We ran WC on the point defect C$_{\mathrm{O}}$ (6-fold site) in BaZrO$_{3}$ (I4/mcm, #140) (16.7% C) and found that its net spin moment of the cell is 1.999 μB and its largest spin moment on one atom is 1.206 μB.

When PdFeOTe (P4/nmm) is calculated with r2SCAN (remark: doubtful: it includes the strain energy of another functional's geometry), the formation energy is -0.66 eV per atom.

When the point defect Ga$_{\mathrm{Sn}}$ in Rb$_{2}$SnAs$_{2}$ (Ibam, #72) (10% Ga) is calculated with B1WC, the net spin moment of the cell is 1 μB and the largest spin moment on one atom is 0.117 μB.

We ran r2SCAN on CaCuW$_{2}$O$_{8}$ (P$\bar{1}$, #2) and found that its lattice constant a is 4.852 Å, its lattice constant b is 5.949 Å and its lattice constant c is 6.128 Å.

When the point defect Mo$_{\mathrm{Ru}}$ (q = 0) in Mo$_{3}$Ru (Pm$\bar{3}$n, #223) (32-atom cell) is calculated with HSE06, the density of states within about 0.4 eV of the Fermi level is 0.809 states/eV per atom.

We ran PBEsol on Ca substituting for Mg in Mg2YPt9 (P4/mmm) (1 in 4) and found that its density of states within about 0.4 eV of the Fermi level is 0.753 states/eV per atom.

When the point defect Sb$_{\mathrm{Sn}}$ (10-fold site) in Au$_{7}$In$_{6}$Sn$_{2}$ (R3, #146) (1 in 4) is calculated with PBEsol, the density of states within about 0.4 eV of the Fermi level is 0.363 states/eV per atom.

When the (100) LaZn$_{3}$Si surface (I4mm, #107) (6.2 Å film) is calculated with BEEF-vdW, the theoretical band gap is 0.00 eV.

When the point defect Se$_{\mathrm{Zn}}$ (q = 0) (site 1 of 5) in Cd$_{2}$Zn$_{5}$S$_{6}$Se (R3m, #160) (42-atom cell) is calculated with HSE06, the theoretical widest gap near the Fermi level is 1.831 eV and the theoretical gap between filled and empty levels is 1.831 eV.

When a (10-10) film of Y3NiIn5 (about 13 Å thick (on the ordered crystal's own axes), with Cd for the outermost In) is calculated with PBEsol, the mean distance to the nearest neighbour is 2.802 Å, the height between the outermost atoms is 10.96 Å and the distance from a replaced site to the nearest atom of the rest of the film is 2.895 Å.

We ran HISS on the (100) Cu$_{7}$Al$_{3}$ surface (C2/m, #12) (19.2 Å film) and found that its density of states within about 0.2 eV of the Fermi level is 0.222 states/eV per atom.

We ran r2SCAN on Sb substituting for Te (site 2 of 5) in MgHg5SeTe5 (P1) (1 in 15) and found that its lattice constant a is 4.584 Å, its lattice constant b is 9.177 Å, its lattice constant c is 10.22 Å, its mean distance from the doped site to its 4 nearest neighbours is 2.725 Å and its change in volume per atom is -0.333 %.

When the point defect V$_{\mathrm{In}}$ (q = 0) (site 4 of 5) in ordered In$_{2.5}$Al$_{0.5}$NAs$_{2}$ (P3m1, #156) (36-atom cell, from the pure elements) is calculated with PBEsol, the formation energy is 1.47 eV.

When Ti$_{2}$NbGe$_{6}$ (C222, #21) is calculated with PET-OMAD-S (machine-learned potential), the lowest optical phonon at the zone centre (negative if imaginary) is 93.74 cm⁻¹.

When ordered YHfZn$_{1.875}$Cd$_{0.125}$ (I4mm, #107) is calculated with HSE06, the density of states within about 0.4 eV of the Fermi level is 0.474 states/eV per atom.

When ordered Zn$_{0.5}$Cd$_{0.5}$GePAs (C2, #5) is calculated with mTASK, the hole mass (harmonic mean over directions) is 0.189 m_e.

We ran PET-OMat-S (machine-learned potential) on CoPd$_{3}$PtNi$_{4}$ (Fmm2, #42) and found that its shear modulus (Hill average) is 70.07 GPa, its Young's modulus (Hill average) is 185.8 GPa, its highest zone-centre vibration of the computed cell is 236.4 cm⁻¹, its energy of mixing from CoPt4Ni4 and CoPd4Ni4 in the I4/mmm structure is -4.160 meV/atom, its Poisson's ratio (Hill average) is 0.326 and its longitudinal speed of sound in a polycrystal is 4.869 km/s.

When the (10$\bar{1}$0) Y$_{4}$PdAg$_{2}$Ga surface (R$\bar{3}$m, #166) (4.3 Å film) is calculated with r2SCAN+D3(BJ)+SOC (remark: doubtful: it includes the strain energy of another functional's geometry), the surface energy is 1.39 J/m².

When Y4RuCu3 (P4/mmm) is calculated with r2SCAN, the density of states within about 0.2 eV of the Fermi level is 0.631 states/eV per atom.

We ran r2SCAN on a (100) slab of BaNiO2 (Cmcm, #63) (film thickness 5.6 Å) and found that its electron affinity is 1.63 eV.

When a two-dimensional structure of Pb$_{2}$Bi$_{2}$S$_{5}$ (P$\bar{3}$m1, #164) (2 layers) is calculated with LDA, the electron affinity is 5.56 eV.

We ran LDA on the (11$\bar{2}$0) CaYS$_{2}$ surface (P6$_{3}$/mmc, #194) (5.8 Å film) (remark: doubtful: it includes the strain energy of another functional's geometry) and found that its surface energy is 1.21 J/m².

When V$_{3}$Ir$_{5}$ (Amm2, #38) is calculated with PBEsol, the elastic Debye temperature is 444.9 K.

We ran r2SCAN on a (100)-oriented slab of RuAl$_{8}$ (about 13 Å thick ({110} on the underlying cubic axes)) and found that its work function is 3.95 eV.

We ran vdW-DF2 on a neutral V-on-Li antisite in Li2BaMnV2O8 (P-3) (42-atom cell) (remark: doubtful) and found that its theoretical widest gap near the Fermi level is 0.898 eV.

When the (010) ordered Mg$_{0.2}$Cd$_{0.4}$Hg$_{0.4}$Te surface (Imm2, #44) (4.6 Å film) is calculated with PBEsol, the ionization energy is 5.29 eV.

When the (110) Ca$_{2}$Mg$_{3}$Y surface (P4/mmm, #123) (8.1 Å film) is calculated with r2SCAN, the mean distance to the nearest neighbour is 3.290 Å, the distance between the film's outermost nuclei is 5.701 Å and the shortest distance between two atoms is 3.181 Å.

When diamond-cubic Ge (Fd-3m) is calculated with HSE06, the theoretical widest gap near the Fermi level is 0.705 eV and the theoretical gap between filled and empty levels is 0.705 eV.

When the point defect Hf$_{\mathrm{Cu}}$ (q = 0) in MgHfCuZn (F$\bar{4}$3m, #216) (32-atom cell, from the pure elements) is calculated with mBEEF (remark: doubtful: it includes the strain energy of another functional's geometry), the formation energy is 1.81 eV.

We ran r2SCAN+D3(BJ) on the point defect V$_{\mathrm{Se}}$ (q = 0) (site 3 of 4) in Hf$_{3}$TaSe$_{8}$ (P$\bar{3}$m1, #164) (36-atom cell, from the pure elements) and found that its formation energy is 4.11 eV.

We ran PBEsol on Ta$_{5}$W$_{4}$Ru (P4/mmm, #123) and found that its volume is 16.3 Å³ per atom.

When the point defect V$_{\mathrm{As}}$ (q = 0) (8-fold site) in KBe$_{4}$As$_{3}$ (P4/mmm, #123) (32-atom cell) is calculated with PBEsol (remark: doubtful: the moment doesn't fit the electron count, so bands are partly filled on this k-mesh), the net spin moment of the cell is 0.777 μB and the largest spin moment on one atom is 0.031 μB.